First-principles data

r²SCAN run on Mg₃Cd₄Pb₅ (No. 123) finished: theoretical density = 8.52 g/cm^3, ΔE vs. competing phases = 39 meV atom⁻¹, cohesive energy = 1.98 eV atom⁻¹, D(E_F) = 0.38 per eV per atom
r2SCAN+rVV10 run on NaZnAs (No. 187) finished: theoretical density = 4.08 g/cm^3, ΔE vs. competing phases = 52 meV atom⁻¹, cohesive energy = 2.44 eV atom⁻¹
LDA force theorem, Monte Carlo run on CsCoFeO₄ (No. 173), transition: Curie finished: Curie temperature from the magnetic force theorem = 1826 K
the learned potential PET-MAD, at its own relaxed structure and not DFT's run on CuNbS₃ (No. 12) finished: MLIP-relaxed volume = 20.49 Å3/atom, formation energy from a machine learning potential at its own optimized geometries = -0.863 eV atom⁻¹, machine-learned force field energy above the hull of competing phases at MLFF-optimised geometries = 22 meV atom⁻¹
HSE run on nickel chromate (NiCrO₄) (No. 63) finished: largest site-resolved magnetic moment = 1.70 μ_B, magnetization = 0.00 T, energy advantage of parallel spin alignment over the best alternative arrangement = -5 meV per magnetic atom
r²SCAN run on K₄Au₂O (No. 139) finished: heat of formation = -0.7 eV atom⁻¹
r2SCAN+rVV10 run on InGaTe₅ (No. 82) finished: cell volume per atom = 33 Å3/atom
HSE run on Rb₂PdF₅ (No. 123) finished: calculated E_g^dir = 3.02 eV, theoretical density = 3.82 g/cm^3
PBEsol+DMFT at 600 K with a fixed double counting run on YFe₂B₂ (No. 139), double counting: fixed, kelvin: 600 finished: proportion of states on the magnetic ions at the poorer edge of the DMFT band gap, defined as 0 if the gap is absent or set by a broad band = 0.0 %
GGA-PBE run on CeYS2 (R-3m) finished: largest site-resolved magnetic moment = 0.78 μ_B, magnetization = 0.00 T, magnitude of the spin polarization at the Fermi level = 0.0 %, energy advantage of parallel spin alignment over the best alternative arrangement = -3 meV per magnetic atom
r2SCAN+rVV10 run on OsF4 (Fdd2) finished: current spin polarization P (maximized over direction) = 0.0 %, max. AM spin splitting = 0.00 eV, mean altermagnetic spin-splitting energy ⟨ΔE⟩ = 0.000 eV, energy by which the lowest altermagnetic ordering is favored over its best non-AM competitor = -12.2 meV per magnetic atom
GGA-PBE run on Ca₆MgPt₃ (No. 186) finished: theoretical density = 5.14 g/cm^3, ΔE vs. competing phases = 49 meV atom⁻¹, cohesive energy = 3.65 eV atom⁻¹, D(E_F) = 0.52 per eV per atom
r2SCAN+rVV10 run on chromium sulfide bromide (CrSBr) (No. 216) finished: theoretical density = 4.13 g/cm^3, ΔE vs. competing phases = 34 meV atom⁻¹, cohesive energy = 3.80 eV atom⁻¹ [observed: CrSBr (Pmmn): density 4.148 g/cm³ (single crystal, 100 K, single-crystal XRD)]
r2SCAN+U+rVV10 run on Mn₄PBr₅ (No. 12) finished: calculated E_g^dir = 2.62 eV
r²SCAN run on calcium nitride bromide (Ca₂NBr) (No. 166) finished: theoretical density = 3.55 g/cm^3, cohesive energy = 4.21 eV atom⁻¹
r²SCAN run on CoSi(PO₄)₂ (No. 5) finished: largest site-resolved magnetic moment = 2.49 μ_B, magnetization = 0.00 T, energy advantage of parallel spin alignment over the best alternative arrangement = -3 meV per magnetic atom
r²SCAN run on TaMn₃Al₂ (No. 139) finished: heat of formation = -0.2 eV atom⁻¹
HSE run on AlPO4 (P21) finished: calculated electronic band gap = 7.4 eV [observed: AlPO4 (phase not stated): optical gap 8.1 eV]
r²SCAN run on Na₃GaH₆ (No. 9) finished: compression modulus = 16 GPa
r2SCAN+U+rVV10 run on Cs2TlCrCl6 (Fm-3m) finished: magnetization M = 0.0 μB/atom
HSE run on double perovskite cesium sodium lanthanum chloride finished: calculated E_g^dir = 6.56 eV, theoretical density = 3.11 g/cm^3, ΔE vs. competing phases = 9 meV atom⁻¹ [observed: Cs2NaLaCl6 (elpasolite, Fm-3m): density 3.26 g/cm³ (single crystal, Ce-doped)]
r²SCAN run on silicon arsenide (SiAs) (No. 38) finished: cell volume per atom = 26 Å3/atom
r²SCAN run on Mg₁₃TlPb₅ (No. 123) finished: cell volume per atom = 26 Å3/atom
r²SCAN run on LiTaN₂ (No. 141) finished: calculated E_g^dir = 0.61 eV